Computed values

When ScGa7Se20 [Cm] is calculated with rev-vdW-DF2, the net magnetic moment is 0.0 μB/atom.